Computed values

Formula	Case	Method	Remark	log10 of an upper bound on the high-pressure rate constant in s⁻¹ at 200 °C	log10 of an upper bound on the high-pressure rate constant in s⁻¹ at 300 °C	log10 of an upper bound on the high-pressure rate constant in s⁻¹ at 400 °C
gas-phase reaction CoCp(vtms)(CO) → CoCp(vtms) + CO	vtms: vinyltrimethylsilane	a collision-limit estimate on PBE0-D3(BJ)	not checked against measurements; the functionals disagree widely	8.2	10.1	11.5
gas-phase reaction BHF2 → BHF + F	-	a collision-limit estimate on PBE0-D3(BJ)	not checked against measurements	-60.1	-46.5	-37.0
the gas-phase reaction Sr(dmap)2 → Sr(dmap) + dmap	dmap: 1-dimethylamino-2-propoxo	a collision-limit estimate on PBE0-D3(BJ)	not checked against measurements	-23.4	-15.5	-10.0
gas-phase reaction [GaH2Cl]2 → 2 GaH2Cl	-	a collision-limit estimate on r²SCAN-D4//PBE0-D3(BJ)	not checked against measurements	5.4	7.5	9.0
gas-phase reaction Ru(CO)3(tBu-dad) → Ru(CO)2(tBu-dad) + CO	tBu-dad: 1,4-di-tert-butyl-1,4-diazabutadiene	a collision-limit estimate on ωB97M-V//PBE0-D3(BJ)	not checked against measurements; the functionals disagree widely; a ground state's spin is unsure	5.5	7.7	9.3
gas-phase reaction Ca(NMe2)2 → Ca(NMe2) + NMe2	-	a collision-limit estimate on r²SCAN-D4//PBE0-D3(BJ)	not checked against measurements	-8.0	-3.3	0.0
the gas-phase reaction SiH3(nBu) → SiH3 + nBu	-	a collision-limit estimate on CCSD(T)//PBE0-D3(BJ)	not checked against measurements	-19.8	-13.0	-8.2
gas-phase reaction In(NMe2)(OiPr)2 → In(NMe2)(OiPr) + OiPr	-	a collision-limit estimate on PBE0-D3(BJ)	not checked against measurements	-10.5	-5.1	-1.2